Simulation summary

- α-cristobalite SiO2(101) with 4.9 Si-CH3 per nm², etch step (*O)3Si(CH3) + HF(g) + H2O(g) → (*O)2SiF(CH3) + *OH + H2O(g) (HF breaking the Si-O back bond, with H2O as the proton's relay), 1.63 nm² cell: HSE06-D3(BJ)//r2SCAN+rVV10 (remark: r2SCAN+rVV10 missed its lab check on barriers) activation energy from the adsorbed state 1.39 eV, ΔE_TS vs. isolated reactants 0.55 eV, reverse barrier from an intermediate 0.12 eV